- adsorbate-free Ta(110), adsorbed product of the step AlCl3 → AlCl2* + Cl*, adsorbate coverage of 0.81 per nm²: r2SCAN on r2SCAN+rVV10 geometries (remark: the product may have lower forms) Φ (with adsorbate) 5.04 eV